DFT results

V2AlC (P63/mmc), Zn migration by the vacancy mechanism, on Al's site, paired with a vacancy of Al
functional: r2SCAN
magnetic moment of the zinc atom in the minimum-energy configuration: 0 μ_B
defect-induced volume change upon relaxation, lowest-energy state: -1.2 Å3
minimum Zn-V distance in the ground state: 2.73 angstrom
minimum Zn-Al distance in the ground state: 2.86 angstrom